Simulation summary

compound	case	theory	remark	thermodynamic threshold energy at 0 K [eV]
electron-impact ion-pair formation from gas-phase C₃F₃ giving CFCCF⁺ and F⁻	parent molecule: trifluoropropargyl radical	B2GP-PLYP-D3(BJ)//ωB97X-D3(BJ)	not checked against measurements	10.07
electron-impact ion-pair formation from gas-phase TiCl₄ giving TiCl₃⁺ and Cl⁻	-	B2GP-PLYP-D3(BJ)//ωB97X-D3(BJ)	not checked against measurements	9.26
the gas-phase dissociative ionization e⁻ + Si(nPr)(OMe)2 → Si(OMe)2 + nPr⁺ (rearranged) + 2 e⁻	-	CCSD(T)//ωB97X-D3(BJ)	not checked against measurements	8.82
the gas-phase dissociative electron attachment e⁻ + Zr(OMe)3(SMe) → Zr(OMe)2(SMe) + OCH3⁻	-	r2SCAN-D4//ωB97X-D3(BJ)	not checked against measurements	3.30
gas-phase dissociative electron attachment e⁻ + GaH(NEtMe) → Ga(NEtMe) + H⁻	-	CCSD(T)//ωB97X-D3(BJ)	not checked against measurements	0.57
the gas-phase dissociative ionization e⁻ + In(SH) → In⁺ + SH + 2 e⁻	-	r2SCAN-D4//ωB97X-D3(BJ)	not checked against measurements	9.11
non-resonant production of the Lu⁺/O⁻ ion pair by electron impact on gaseous LuO	-	ωB97M-V//ωB97X-D3(BJ)	not checked against measurements	10.30
the gas-phase ion-pair formation e⁻ + SnMe3F → SnMe2F⁺ + CH3⁻ + e⁻	-	CCSD(T)//ωB97X-D3(BJ)	not checked against measurements	10.04
gas-phase dissociative ionization e⁻ + ZnH(OMe) → Zn(OMe)⁺ + H + 2 e⁻	-	PBE0-D3(BJ)//ωB97X-D3(BJ)	not checked against measurements	11.72
the gas-phase dissociative ionization e⁻ + Ni(CO)3(py) → Ni(CO)2(py) + CO⁺ + 2 e⁻	py: pyridine	ωB97M-V//ωB97X-D3(BJ)	not checked against measurements	15.14
the gas-phase dissociative electron attachment e⁻ + ZrCpCl3 → ZrCl3⁻ + Cp	-	PBE0-D3(BJ)//ωB97X-D3(BJ)	not checked against measurements; a ground state's spin is unsure	2.89
gas-phase dissociative ionization e⁻ + ZrCl(NMe2)2 → ZrCl(NMe2)⁺ + NMe2 + 2 e⁻	-	r2SCAN-D4//ωB97X-D3(BJ)	not checked against measurements	9.98
the gas-phase dissociative electron attachment e⁻ + AlH2(NHtBu) → AlH2 + NHtBu⁻	-	PBE0-D3(BJ)//ωB97X-D3(BJ)	not checked against measurements	3.55
the gas-phase dissociative ionization e⁻ + SiH3CH2SiH2Me → SiH3CH2SiH2 + CH3⁺ + 2 e⁻	parent molecule: 1,3-disilabutane	r2SCAN-D4//ωB97X-D3(BJ)	not checked against measurements	13.63
the gas-phase dissociative electron attachment e⁻ + Mo(OH) → Mo + OH⁻	-	CCSD(T)//ωB97X-D3(BJ)	not checked against measurements	1.80
reaction RhCl₂Br(g) + e⁻ → RhClBr⁻(g) + Cl(g)	-	B2GP-PLYP-D3(BJ)//ωB97X-D3(BJ)	not checked against measurements; a ground state's spin is unsure	-1.15
gas-phase electron–SiHBr₂I collision process yielding the SiBr₂I⁺ fragment ion, a neutral H atom and 2 free electrons	-	PBE0-D3(BJ)//ωB97X-D3(BJ)	not checked against measurements	10.98
gas-phase dissociative electron attachment e⁻ + WO2Me → WO2⁻ + CH3	-	r2SCAN-D4//ωB97X-D3(BJ)	not checked against measurements	1.24
gas-phase dissociative electron attachment e⁻ + Si(nPr)Cl3 → Si(nPr)Cl2⁻ + Cl	-	PBE0-D3(BJ)//ωB97X-D3(BJ)	not checked against measurements	2.62
the gas-phase ion-pair formation e⁻ + RuH(CO)2 → Ru(CO)2⁺ + H⁻ + e⁻	-	CCSD(T)//ωB97X-D3(BJ)	not checked against measurements	9.46
gas-phase dissociative electron attachment e⁻ + Si(OMe)3(O2CH) → Si(OMe)3⁻ + O2CH	-	B2GP-PLYP-D3(BJ)//ωB97X-D3(BJ)	not checked against measurements	4.33
reaction PH(OH)(g) + e⁻ → PH(g) + OH⁻(g)	-	PBE0-D3(BJ)//ωB97X-D3(BJ)	not checked against measurements	2.16
gas-phase ion-pair formation e⁻ + Ta(NtBu)H → Ta(NtBu)⁺ + H⁻ + e⁻	-	ωB97M-V//ωB97X-D3(BJ)	not checked against measurements; a ground state's spin is unsure; spin-contaminated; lacks the spin-orbit correction	8.65
dissociation of an isolated SF₃Cl molecule into SF₃ and Cl⁻ upon capture of a free electron	-	PBE0-D3(BJ)//ωB97X-D3(BJ)	not checked against measurements	-1.17
gas-phase dissociative electron attachment e⁻ + SiMe(OEt)3 → Si(OEt)3 + CH3⁻	-	PBE0-D3(BJ)//ωB97X-D3(BJ)	not checked against measurements	4.06
dissociation of an isolated InF₃(C₂H₄) molecule into InF₂(C₂H₄) and F⁻ upon capture of a free electron	-	PBE0-D3(BJ)//ωB97X-D3(BJ)	not checked against measurements	1.27
the gas-phase dissociative electron attachment e⁻ + n-Si4H10 → SiH3SiHSiH2SiH3⁻ + H	parent molecule: tetrasilane	B2GP-PLYP-D3(BJ)//ωB97X-D3(BJ)	not checked against measurements	1.39
reaction OAc(g) + e⁻ → CH₃CO⁻(g) + O(g)	parent molecule: the neutral radical of the acetato ligand	B2GP-PLYP-D3(BJ)//ωB97X-D3(BJ)	not checked against measurements	4.02
gas-phase dissociative ionization e⁻ + InMe3(C2H4) → InMe2(C2H4) + CH3⁺ + 2 e⁻	-	CCSD(T)//ωB97X-D3(BJ)	not checked against measurements	12.54
gas-phase dissociative ionization e⁻ + AlH2(NEtMe2) → AlH2 + NEtMe2⁺ + 2 e⁻	-	B2GP-PLYP-D3(BJ)//ωB97X-D3(BJ)	not checked against measurements	8.74
the gas-phase dissociative ionization e⁻ + SiCl(OH)3 → Si(OH)3 + Cl⁺ + 2 e⁻	-	ωB97M-V//ωB97X-D3(BJ)	not checked against measurements	18.14
gas-phase dissociative ionization e⁻ + MoCpMe2 → MoCpMe⁺ + CH3 + 2 e⁻	-	B2GP-PLYP-D3(BJ)//ωB97X-D3(BJ)	not checked against measurements; a ground state's spin is unsure	8.42